r²SCAN run on LiBr [F-43m] finished: largest longitudinal piezoelectric stress coefficient = 0.20 C/m², largest longitudinal piezoelectric strain coefficient = 9.1 pC/N, largest longitudinal piezoelectric voltage coefficient = 209.3 mV m/N, largest piezoelectric shear coefficient = 15.8 pC/N, hydrostatic piezoelectric coefficient = 0.0 pC/N, largest coupling of a longitudinal thickness vibration = 2.6 %
r²SCAN+U run on Zn2CoMnO4 [Pm] finished: largest longitudinal piezoelectric stress coefficient = 1.18 C/m², largest longitudinal piezoelectric strain coefficient = 14.0 pC/N, largest piezoelectric shear coefficient = 20.3 pC/N, hydrostatic piezoelectric coefficient = 0.2 pC/N, largest transverse coefficient e31,f of a clamped film = 1.30 C/m²